First-principles data

DFT-PBEsol run on FeB-type YNi in Pnma, -1.6% biaxial strain in the (001) plane finished: computed energy band gap = 0.00 eV
SevenNet-0 (machine-learned potential) run on LiGaTi2O6 in P4/mmm finished: lowest optical-branch frequency at the BZ center (negative for an imaginary mode) = -284.3 cm⁻¹
RPBE run on TiMoAl4 in Amm2, -2% biaxial strain in the (010) plane finished: DOS near E_F (about ±0.2 eV) = 0.663 states/eV per atom
DFT-PBE run on V2TaMoP4 in P-6m2, -1% biaxial strain in the (0001) plane finished: atomic volume = 14.2 Å3/atom